Task: estimate the GFN1-xTB (tight binding) result for Sn3Ge3Si4 (space group Cm, No. 8).
Answer: atomic volume 26 Å³ per atom

Task: estimate the DFT (PBEsol) result for TiCrAlC (space group P-3m1, No. 164) (remark: doubtful: it includes the strain energy of another functional's geometry).
Answer: ΔHf -0.5 eV per atom

Task: estimate the PBE+D3(BJ) result for a neutral As vacancy (site 5 of 5) in Ga5AlPAs5 (space group Pm) (24-atom cell, from the pure elements) (remark: doubtful: it includes the strain energy of another functional's geometry).
Answer: formation energy 3.2 eV

Q: What does DFT (PBEsol) give for K2OsBr6 (space group Fm-3m, No. 225)?
A: The electronic DOS in a window of about ±0.4 eV centered on the Fermi energy is 0.454 states/eV per atom, the spin polarization around the Fermi energy is -63.42 % and the highest spin moment of any atom is 1.396 μB.

Task: estimate the DFT (PBEsol) result for the Pt_Ag[0] defect in PtAg3 (space group Pm-3m, No. 221) (Ag-rich environment, 32 atoms per supercell).
Answer: formation energy 0.1 eV

Q: What does DFT (PBE) give for a neutral Te vacancy (next to 3 Ga) in Ge2SbGaTe5 (space group P3m1) (36-atom cell, from the pure elements) (remark: doubtful: it includes the strain energy of another functional's geometry)?
A: The formation energy is 0.7 eV.

Q: What does DFT (PBEsol) give for the (001) surface of CoPtSi2 (space group P21) (9.4 Å film)?
A: The vacuum work function is 5.1 eV.

Q: What does DFT (PBEsol) give for Ga2AlSb3(100) surface (space group Imm2, No. 44) (film thickness 8.7 Å)?
A: The conduction band minimum below the vacuum level is 4.1 eV.

Q: What does PET-OMat-S (machine-learned potential) give for CoNi3B2(110) surface (space group Fmm2, No. 42) (film thickness 7.3 Å)?
A: The E_surf is 2.4 J m⁻².

Q: What does DFT (PBE) give for the Al_Ge defect (site 3 of 3) in Ge3Si5 (space group P3m1, No. 156) (substitution level 1/12)?
A: The lattice parameter a is 3.923 Å, the cell parameter along the c axis is 13.04 Å, the doped-site bond distance d_avg, averaged over the 4 nearest neighbours is 2.436 Å and the volume change per atom is 0.314 %.

Task: estimate the DFT-LDA result for Nb2WMo2 (space group C2/m, No. 12).
Answer: electronic DOS in a window of about ±0.2 eV centered on the Fermi energy 0.521 states/eV per atom

Q: What does DFT-LDA give for Al3Zn(111) surface (space group Pm-3m, No. 221) (film thickness 13.9 Å) (remark: doubtful: it includes the strain energy of another functional's geometry)?
A: The E_surf is 0.9 J m⁻².

Q: What does HSE06@PBE give for Al2PAs(110) surface (space group Pmn2_1, No. 31) (film thickness 3.4 Å)?
A: The theoretical minimum direct energy gap is 3.480 eV.

Task: estimate the r2SCAN meta-GGA result for a sheet of NbSn3S8 (remark: doubtful).
Answer: electronic DOS in a window of about ±0.4 eV centered on the Fermi energy 0.265 states/eV per atom

Task: estimate the PET-OMat-S (machine-learned potential) result for CoAuInBi (space group Pmn2_1, No. 31) (remark: doubtful: it relaxed to a cell whose proportions differ from the given one's by over 8%).
Answer: lowest optical phonon frequency at Γ (imaginary shown as negative) 41.32 cm-1

Task: estimate the BLYP result for the (100) surface of Ru5Si3 (space group Pbam) (5.2 Å film).
Answer: vacuum work function 3.9 eV